Computed values

Within r²SCAN, In₄Ge₄O₁₃F in F4̄3m is found to have a net magnetic moment of 0.00 μB/atom.
Within r²SCAN, the intermetallic ZrAg₂(0001) surface in P6/mmm is found to have a surface energy of 1.44 J/m2.
Within r2SCAN+rVV10, TlIn2P3S12 in C2 is found to have a density of 3.47 g/cm³, an energy above competing phases of 28 meV/atom and a cohesive energy of 3.48 eV/atom.
Within GGA-PBEsol, Cr₃Co₂SiN in Fd3̄m is found to have a shear modulus of 148 GPa and a Young's modulus of 371 GPa.
Al2S3 in I41/amd was studied in HSE, where its calculated band gap equals 2.60 eV. As measured, Al2S3 (α, P61) has a band gap of 4.1 eV (300 K).
the iron aluminum silicide Fe₂Al₃Si in Fd3̄m was studied in r²SCAN, where its formation energy equals -0.26 eV/atom.
the platinum sulfide PtS in P4₂/mmc was studied in TASK, where its calculated band gap equals 1.14 eV. In experiments on it, the band gap is 0.64 eV (thermal gap).
SrIn₂AsP in P6₃mc was studied in r2SCAN+rVV10, where its density equals 5.19 g/cm³, its energy above competing phases equals 4 meV/atom and its cohesive energy equals 3.55 eV/atom.